Calculated properties

Q: What does r2SCAN meta-GGA give for La substituting for Sr (14-fold site) in Sr3Mg2 (P4/mbm) (1 in 24)?
A: The electronic DOS in a window of about ±0.4 eV centered on the Fermi energy is 1.019 states/eV per atom.

Task: estimate the DFT-LDA result for Si_Al (14-fold site) in ScTiNi4Al2 (P4/mmm) (sublattice concentration 1/8).
Answer: electronic DOS in a window of about ±0.4 eV centered on the Fermi energy 0.676 states/eV per atom

Task: estimate the vdW-DF-cx result for Co_Ir in LaIrO4 (P2_1/c) (sublattice concentration 1/4).
Answer: electronic DOS in a window of about ±0.4 eV centered on the Fermi energy 0.735 states/eV per atom, spin polarization P close to the Fermi level -13.21 %, net magnetic moment of the simulation cell (spin only) 1.552 μ_B and maximum spin magnetic moment on a single atom 1.338 μ_B

Q: What does DFT (PBEsol) give for CrAl2 (I4_1/amd)?
A: The electronic DOS in a window of about ±0.4 eV centered on the Fermi energy is 0.695 states/eV per atom, the spin polarization P close to the Fermi level is 30.72 %, the Voigt–Reuss–Hill shear modulus is 76.70 GPa, the polycrystalline Young's modulus (Hill) is 189.0 GPa, the stiffness matrix element C11 is 200.2 GPa and the stiffness matrix element C12 is 75.22 GPa.

Task: estimate the r2SCAN meta-GGA result for Ru_V^0 (site 1 of 2) in V2Ru3Ir3 (Pm) (32-atom host supercell).
Answer: electronic DOS in a window of about ±0.4 eV centered on the Fermi energy 0.796 states/eV per atom

Q: What does HISS give for V_Hf^0 in Hf2GaC (R-3m) (28-atom host supercell)?
A: The electronic DOS in a window of about ±0.4 eV centered on the Fermi energy is 0.304 states/eV per atom.

Q: What does DFT (PBEsol) give for V_Hf^0 (site 3 of 3) in Hf5Co4Pd (P4/mmm) (40-atom host supercell)?
A: The electronic DOS in a window of about ±0.4 eV centered on the Fermi energy is 0.882 states/eV per atom, the spin polarization P close to the Fermi level is 0.88 %, the net magnetic moment of the simulation cell (spin only) is 7.258 μ_B and the maximum spin magnetic moment on a single atom is 0.759 μ_B.

Task: estimate the BEEF-vdW result for V_N^0 (site 1 of 4) in GaAl2N2As (P3m1) (48-atom host supercell).
Answer: electronic DOS in a window of about ±0.4 eV centered on the Fermi energy 0.145 states/eV per atom

Q: What does HSE06 hybrid DFT give for a neutral Ag vacancy in Ru6IrAg (P4/mmm) (32-atom cell)?
A: The electronic DOS in a window of about ±0.4 eV centered on the Fermi energy is 0.941 states/eV per atom.

Q: What does MS-B86bl give for O_i^0 in Hf4SnC2Bi (P-6m2) (32-atom host supercell)?
A: The electronic DOS in a window of about ±0.4 eV centered on the Fermi energy is 0.358 states/eV per atom.

Q: What does r2SCAN meta-GGA give for Ru_Fe (next to 8 Fe) in MnFe6Co (I4/mmm) (sublattice concentration 1/24) (remark: doubtful)?
A: The electronic DOS in a window of about ±0.4 eV centered on the Fermi energy is 0.596 states/eV per atom, the spin polarization P close to the Fermi level is -22.25 %, the net magnetic moment of the simulation cell (spin only) is 74.48 μ_B and the maximum spin magnetic moment on a single atom is 3.381 μ_B.

Task: estimate the HISS result for Zr2CuP (Amm2).
Answer: electronic DOS in a window of about ±0.4 eV centered on the Fermi energy 0.417 states/eV per atom

Q: What does r2SCAN+SOC give for HfPd6Ag (P4/mmm)?
A: The electronic DOS in a window of about ±0.4 eV centered on the Fermi energy is 0.738 states/eV per atom.

Task: estimate the DFT-LDA result for Ca2PtPd3Al4 (P-4m2).
Answer: electronic DOS in a window of about ±0.4 eV centered on the Fermi energy 0.494 states/eV per atom

Task: estimate the r2SCAN meta-GGA result for Ir_Ru in Ru2CoNi2Al5 (P4/mmm) (sublattice concentration 1/8).
Answer: electronic DOS in a window of about ±0.4 eV centered on the Fermi energy 0.390 states/eV per atom, spin polarization P close to the Fermi level 8.00 %, net magnetic moment of the simulation cell (spin only) 2.07 μ_B and maximum spin magnetic moment on a single atom 0.730 μ_B

Task: estimate the r2SCAN meta-GGA result for Pt3Ni4Ge4 (P3m1).
Answer: electronic DOS in a window of about ±0.4 eV centered on the Fermi energy 0.440 states/eV per atom